pristine (100) surface of TiN, reaction Ru(EtCp)2 → C14H17Ru* + H* (by C-H scission, on the surface's metal atoms; Ru(EtCp)2 = bis(ethylcyclopentadienyl)ruthenium) at a full inhibitor layer of isopropanol (bound by iPrOH → C3H7O* + ½ H2; 5.0 per nm²), less one molecule per cell,, 1.78 nm² periodic slab model by rev-vdW-DF2//r2SCAN+rVV10 (remark: not checked against measurements) -> transition-state energy relative to the separated reactants 1.63 eV, activation energy from the adsorbed state 2.31 eV, ΔETS, inhibited minus uninhibited surface, each at its best site 1.15 eV, reaction energy to the adsorbed products, relative to the separated reactants 0.76 eV